Simulation summary

HSE06 hybrid DFT predicts that a (010) film of Zn$_5$Co$_2$La (slab thickness of about 7 Å, indexed in the ordered cell, Zn atoms nearest the surface replaced with Cd) has a workfunction of 3.7 eV.
mBEEF predicts that a sheet of Nb3ReSe8 in Cm (2 layers) (remark: doubtful: a missing or small moment may come from starting with too little spin, or none) has a workfunction of 5.6 eV.